compound, space group, case, functional, remark, result
(1 0 0) Sr2GeO4 surface, P2_1/m, 10.8 Å thin film, AM05, doubtful: it includes the strain energy of another functional's geometry, surface energy 0.67 J/m²
CoKCl3, P6_3/mmc, -, vdW-DF2, -, net magnetic moment μ 0.60 μB/atom
Ag2LuO4, I4_1/a, -, optB88-vdW, doubtful: it includes the strain energy of another functional's geometry, E_f -1.57 eV per atom
Mg3Ca4H14, P-62m, -, HSE06, -, calculated widest band gap in the vicinity of the Fermi level 4.137 eV; calculated ε(lowest unoccupied) − ε(highest occupied) 4.137 eV
AuPt2, P-3m1, -, r²SCAN+SOC, -, calculated energy gap 0.00 eV
B2 RuV, -, -, LDA+SOC, -, mean density of states in a window of roughly ±0.4 eV centred on EF 1.637 states/eV per atom
Ga6PdBa, P4/mmm, "neutral antisite Pd on the Ga sublattice (next to 3 Ga and 2 Pd), 32 atoms/cell", r²SCAN, -, mean density of states in a window of roughly ±0.4 eV centred on EF 0.341 states/eV per atom
Al2B6N5P3, P3m1, "S substituting for P (site 1 of 3), 8.33% S", r²SCAN, "doubtful: the moment doesn't fit the electron count, so bands are partly filled on this k-mesh", net spin magnetisation per cell 0.615 μB; largest atomic spin magnetic moment 0.008 μB